Computed values

melt-quenched amorphous InGaZnO4 (quench rate 270 K/ps), Zn atom (bonded to 4 O; 3.94 Å from the defect) at interstitial H (charge +1; as a hydroxyl; nearest metals Ga at 2.3 Å, Ga at 2.7 Å, Zn at 2.7 Å, In at 2.8 Å and Zn at 3.0 Å) by LAK on r2SCAN geometries (remark: such values missed their lab check; a learned potential made the glass) -> ⁶⁷Zn quadrupole coupling C_Q (eQV_zz/h) -24.8 MHz